Simulation summary

[r²SCAN] Na substituted at the Ta position in non-crystalline Ru₅₀Ta₅₀, sample mean, one value per site (remark: a learned potential made the glass): Bader charge of Na = 0.73 e, Bader volume of Na = 6.8 Å³, magnetic moment of Na = 0.0 μB, distance from Na to its nearest atom = 2.68 Å
[r²SCAN] excess Na atom in non-crystalline In₂O₃, charge state +1, averaged over the lowest-energy site in each cell (remark: a learned potential made the glass): Bader charge of Na = 0.85 e, net spin moment = 0 μB